Calculated properties

compound  symmetry  case  theory  energy to release solid magnesium in the random phase approximation [eV per Mg atom]
Mg4PdPt  I422  reaction: release_Mg  the RPA on a reaction (on r2SCAN's orbitals)  0.15
Mg4Rh7P6  Im-3m  -  the RPA on a reaction (on r2SCAN's orbitals)  1.13